Simulation summary

Crystal & Symmetry & Method & net magnetic moment μ [Bohr magnetons per atom] \\
\hline
LiGa$_2$SbSe$_2$ & I$\bar{4}$m2 & r²SCAN+rVV10 & 0.00 \\
LiSrFe$_4$Si$_4$ & P4/mmm & r²SCAN & 0.69 \\